Compound & Space group & System & Functional & Remark & Result \\
\hline
Ta$_2$Si (ditantalum silicide) & I4/mcm & at stoichiometry & r2SCAN + transition-state theory with r2SCAN vibrations & this method missed its lab check on diffusion in compounds; a lower path may exist & in-plane (basal) diffusion activation energy Q of Ta at 300 °C (net atomic transport, not tracer) 5.81 eV; log10 of the mass-transport (not tracer) diffusion coefficient of Ta in cm²/s at 100 °C in the basal plane -79.6; log10 of the mass-transport (not tracer) diffusion coefficient of Ta in cm²/s at 300 °C in the basal plane -52.2; log10 of the mass-transport (not tracer) diffusion coefficient of Ta in cm²/s at 400 °C in the basal plane -44.6; in-plane (basal) D$_0$ for net mass transport of Ta, non-tracer 0.07 cm²/s; V$_a$ of basal-plane D_Ta (net-transport diffusivity, not tracer) 1.09 atomic volumes \\
bulk tetragonal (P42/nmc) ZrO2 & - & clamped to the polar phase's lattice in its (100) plane, pseudocubic indices, fourfold axis in the plane along the polar phase's long axis & RPBE on r2SCAN+rVV10 geometries & not checked against measurements & energy relative to the polar phase at that lattice 43 meV per formula unit \\
hydroxylated rutile SnO2(110), with 4.7 terminal OH and 4.7 bridging OH per nm² & - & reaction O-H* + Sn(NMe2)4 → O-Sn(NMe2)3* + HNMe2 (first ligand exchange), 1.29 nm² cell & rev-vdW-DF2//r2SCAN+rVV10 & r2SCAN+rVV10 missed its lab check on barriers; a barrierless path may exist; sensitive to the slab's thickness & activation energy with respect to the adsorbed reactant -0.11 eV; apparent barrier referenced to separated reactants -0.92 eV \\
phosphosilicate glass with one P to eight Si (modelled as Si32P4O74) & - & one H2O molecule, at one cell's lowest site, centred 2.53 Å from the nearest atom of the undisturbed glass, closest contact H to O 1.72 Å & r2SCAN+rVV10 & not checked against measurements; the glass is a bond-switching model & binding energy of the dissolved species in the host (free gas as zero, negative if bound) -0.68 eV; ΔZPE of dissolution 0.10 eV \\
beta-gallia & - & point defect $\mathrm{Be_{Ga}}$, lowest-energy structure taken separately for each charge & DFT-HSE06 & not checked against measurements & relaxation volume in charge state 0 -6.3 Å^3 \\
reaction Al(acac)I2* → AlI2* + acac* on Al-terminated θ-CuAl2(001) & - & acac: acetylacetonate & harmonic transition-state theory on r2SCAN+rVV10//rev-vdW-DF2 & the same calculation in rev-vdW-DF2 missed its lab check on barriers; an adsorbate has partly split; DFT didn't follow the whole path & 200 °C forward rate constant, log10(k/s⁻¹) 3.4; 300 °C forward rate constant, log10(k/s⁻¹) 5.1; 400 °C forward rate constant, log10(k/s⁻¹) 6.4 \\
amorphous In-Zn mixed oxide with a molar In-to-Zn ratio of 1:3 & - & O atom (neighbours In at 2.16 Å (which has 6 O), In at 2.16 Å (6 O), In at 2.18 Å (5 O), In at 2.32 Å (6 O)), undefected host, quenched structure no. 1, broadening width 1 eV, energies corrected to reproduce the experimental peak in ZnO & r2SCAN with half a core hole & such values missed their lab check; a learned potential made the glass & O K-edge absorption onset at a cross section of 0.25 Mb 531.32 eV; spectral centroid E$_c$ of the oxygen K-edge absorption in the range 528 to 548 eV 538.32 eV; X-ray absorption peak energy E$_p$ (O K edge, 1st of 2 peaks) 534.1 eV; energy of the 2nd of 2 maxima in the oxygen K-edge X-ray absorption spectrum 537.3 eV \\
bare (110) face of NiAl & - & O atom (bonded to C; one of 4 alike) of intact adsorbed Mo(CO)6, adsorption density 1.08 nm⁻² & r2SCAN on r2SCAN+rVV10 geometries & at best metastable, as a reacted form is lower & ground-state q$_{Bader}$(O) -1.13 e; Bader charge on O in the core-hole state, including the charge of the hole -0.73 e; adsorbate's uptake of Bader electrons in response to core ionisation (overstates the charge transfer) 0.92; CLS_max − CLS_min for O 1s over like atoms (initial state) 0.13 eV \\
m-hafnium dioxide & - & $\mathrm{Ti_{Hf}}$-$\mathrm{H_{i}}$ complex, charge +1, C1 symmetry, local vibrational mode: the 2nd highest of 2, a bend or wag of H across its bond to O & RPBE at r2SCAN's lattice & - & harmonic wavenumber 975 cm⁻¹ \\
rubidium–iridium neutral-atom pair in isolation & - & lowest state found, V(r)/(Z_1Z_2e²/4πε_0r) & scalar-relativistic r2SCAN & not checked against measurements; lacks spin-orbit coupling, which matters here & screening function φ(1.8 Å) 0.000167; screening function φ(2 Å) 3.44e-05; screening function φ(2.2 Å) -4.6e-05; screening function φ(2.4 Å) -9.13e-05 \\
clean Si(100)-p(2×2) with buckled dimers & - & intact adsorbed GaMe3, adsorption density 0.85 nm⁻² & r2SCAN on r2SCAN+rVV10 geometries & at best metastable, as a reacted form is lower & change in the vacuum energy level from the adsorbate-free to the adsorbate-covered surface 0.37 eV \\
monoclinic (P21/c) ZrO2 with Sr on 3.12% of the cation sites and Mo on 3.12% of the cation sites & - & stress-free, one quasi-random Zr30SrMoO64 cell & DFT-r2SCAN & - & mean strain-clamped static permittivity, electronic plus ionic 21.3; smallest principal component of the clamped static dielectric tensor 17.2; intermediate principal value of the clamped static dielectric tensor 22.4; largest principal static ε$_r$ at constant strain 24.3 \\